Computed values

crystal	case	functional	remark	C_Q (e²qQ/h) of ⁷¹Ga [MHz]	EFG asymmetry parameter η
low-density a-InGaZnO4 (ρ = 4.75 g/cm³)	Ga atom (neighbours O at 1.81, 1.83 and 1.91 Å; H at 1.64 Å; nearest metal In at 3.14 Å; 1.64 Å from the defect) at an O vacancy holding two H (charge +2; as one H on metal and a hydroxyl; the missing O was bonded to 2 In and 1 Ga; nearest metals Ga at 1.7 Å, In at 2.0 Å, In at 2.4 Å, Ga at 3.3 Å and Zn at 3.8 Å)	DFT-r2SCAN	such values missed their lab check; a learned potential made the glass	20.6	0.52